First-principles data

## La<sub>4</sub>Ti<sub>3</sub>O<sub>12</sub> (R-3), (0001) surface, terminated by La over 3 O
DFT-r2SCAN results
scalar surface stress ½ Tr f (positive if tensile): -0.7 N/m